Calculated properties

AM05 predicts that CaZnSeTe in R3m, no. 160 has an electron effective mass of 0.13 m_e.

hybrid DFT (HSE06) gives Pt6ZnSb in P4/mmm, no. 123 ((001) in-plane biaxial strain of +2.4%) a calculated band gap of 0.0 eV.

HSE06+D3(BJ) gives TiPt2S2Se4 in P-3m1, no. 164 ((0001) in-plane biaxial strain of -2%) a calculated min. direct gap of 0.384 eV.

SCAN+rVV10 predicts that InGaP2 in R3m, no. 160 (R3m configuration, 12% heteroatomic pairs) (remark: doubtful: it includes the strain energy of another functional's geometry) has a formation energy of -0.3 eV/atom.

DFT (PBEsol) predicts that NaCd2InS4 in Pmm2, no. 25 has a strong-absorption onset (α = 10 μm⁻¹) of 2.470 eV, a reflectance at 589 nm of 21.94 %, a real part of the complex refractive index at 589 nm of 2.720, an absorption index k at 589 nm of 0.314, a real part of the complex refractive index at 193 nm of 2.028 and an absorption index k at 193 nm of 1.661.

LAK predicts that LuCoGa5 in P4/mmm, no. 123 has an electronic DOS in a window of about ±0.2 eV centered on the Fermi energy of 0.246 states/eV per atom.

DFT (r2SCAN) gives Hg6S5Se in P31m, no. 157 an average volume per atom of 27 Å3/atom.

DFT (r2SCAN) gives FeCo4Pt in P6/mmm, no. 191 (+4.5% shear, axes [0001] and [11-20]) a calculated band gap of 0.0 eV.

DFT (PBEsol) predicts that Ba2BiTaO6 in C2/m (-4.5% uniaxial strain along [010]) (remark: doubtful) has a mh* (harmonic average over directions) of 0.434 m_e.

hybrid DFT (HSE06) gives TiRuNi3Al3 in Amm2 (-1.6% uniaxial strain along [100]) an electronic DOS in a window of about ±0.2 eV centered on the Fermi energy of 0.385 states/eV per atom.

r2SCAN+D3(BJ) predicts that WHfS2Te2 in P-3m1, no. 164 has a lattice constant a of 3.315 Å, a unit-cell edge length c of 28.03 Å, a density of 8.484 g/cm³, a ⟨dNN⟩ of 2.670 Å, a shortest Hf–X distance (X in the first shell) of 2.898 Å and a first-shell Hf bond distance (max.) of 2.899 Å.

PBEsol+D3 predicts that CaLa2O4 in Cmcm, no. 63 has an electron effective mass of 0.98 m_e.